DFT results

## Zn-Ti co-doped wurtzite GaN with 16.7% Zn and 16.7% Ti on the cation sites, (0001) film at +2% biaxial strain, one quasi-random Ga32Zn8Ti8N48 cell, single domain
r2SCAN results
remark: not checked against measurements
e33: 1.31 C/m2
e31: -0.16 C/m2
e15: -0.09 C/m2
effective piezoelectric stress coefficient e31,f of a clamped film: -0.64 C/m2

## Be-doped wurtzite GaN with 18.8% cation substitution and compensating N vacancies on 6.25% of N sites, stress-free, one quasi-random Ga39Be9N45 cell, single domain
PBEsol results
remark: not checked against measurements
e33: 0.73 C/m2
e31: -0.45 C/m2
e15: -0.26 C/m2
effective piezoelectric stress coefficient e31,f of a clamped film: -0.64 C/m2

## wz-ZnO with Mg on 25% of all cation sites, ordered into alternate cation layers along c, stress-free, Zn36Mg12O48 cell, single domain
LDA results
remark: not checked against measurements
e33: 1.41 C/m2
e31: -0.66 C/m2
e15: -0.51 C/m2
effective piezoelectric stress coefficient e31,f of a clamped film: -1.43 C/m2

## Mg-Hf co-doped wurtzite AlN with 4.17% Mg and 4.17% Hf on the cation sites, stress-free, one quasi-random Al44Mg2Hf2N48 cell, single domain
LDA results
remark: not checked against measurements
e33: 1.85 C/m2
e31: -0.69 C/m2
e15: -0.35 C/m2
effective piezoelectric stress coefficient e31,f of a clamped film: -1.36 C/m2